Computed values

| formula | symmetry | system | theory | result |
|---|---|---|---|---|
| monoclinic HfO2 | P21/c | Ba on Hf's site next to interstitial Cu, charge 0, spin 1/2, about C1 symmetry, nucleus: O with 1 Cu at 1.93 Å and 3 Hf at 2.11 to 2.22 Å, 1.93 Å from the atom with the most spin | HSE06 hybrid DFT | ¹⁷O Fermi contact term -40.6 MHz; ¹⁷O anisotropic HFCC A_aniso (A∥ = A_iso + 2A_aniso) -16.7 MHz; ¹⁷O quadrupole coupling constant -3.18 MHz; quadrupolar asymmetry parameter ηQ 0.87; N↑ − N↓ in the atom's Voronoi cell 0.092 electrons; s contribution to the site's PAW-sphere spin magnetisation 0.005 electrons |
| sapphire (Al2O3) | - | complex of a gallium-on-aluminum substitution and a gallium-on-aluminum substitution, charge +1, spin 1/2, about C1 symmetry, nucleus: O with 4 Al at 1.89 to 2.08 Å, 2.42 Å from the atom with the most spin | PBEsol on HSE06 geometries | ¹⁷O Fermi contact term -16.9 MHz; ¹⁷O anisotropic HFCC A_aniso (A∥ = A_iso + 2A_aniso) -37.2 MHz; ¹⁷O quadrupole coupling constant -2.14 MHz; N↑ − N↓ in the atom's Voronoi cell 0.232 electrons |